| crystal | experiment | theory | remark | result |
|---|---|---|---|---|
| Zn0.875Cd0.125Te/Al0.625Ga0.375Sb on InAs(110) | - | HSE06 + spin-orbit coupling | - | ΔE_v (Zn0.875Cd0.125Te relative to Al0.625Ga0.375Sb) -0.548 eV; computed band gap E_g of Zn0.875Cd0.125Te 1.850 eV; computed band gap E_g of Al0.625Ga0.375Sb 1.227 eV |
| Ag(001) on LaScO3(100) (orthorhombic perovskite structure) | - | r2SCAN+rVV10 with HSE06 band edges | - | n-type barrier height 2.62 eV |
| Ag(110)/cubic CdS(110) interface | Ag on CdS: Schottky barrier for electrons = 0.56 eV (300 K, n-type; average where reported values spread) | r2SCAN+rVV10 with HSE06 band edges | this method failed a lab check: a barrier's change between two metals on one substrate | n-type barrier height 0.55 eV; p-type barrier height 1.56 eV |
| V2AlC(0001) on top of HfS3(001) | - | r2SCAN+rVV10 | - | minimum distance across the interface d_min 2.25 Å; interface dipole potential step ΔV 0.26 eV |
| a-Nb0.6Hf0.4O1.97N0.22 on a GaN substrate | - | r2SCAN with hybrid band edges | a learned potential made the glass | valence band offset (barrier for holes) 0.557 eV |
| ScAu/AlGaN2(000-1) contact | - | r2SCAN with HSE06 band edges | this method failed its lab check | n-type barrier height 1.62 eV; p-type barrier height 2.56 eV |
| PtSi(011) on top of XeF4(100) | - | r2SCAN+rVV10 | - | minimum distance across the interface d_min 1.58 Å; interface dipole potential step ΔV -1.26 eV |
| Au(111) on BaO(001) (rock salt structure) | - | r2SCAN+rVV10 with HSE06 band edges | - | n-type barrier height 2.64 eV |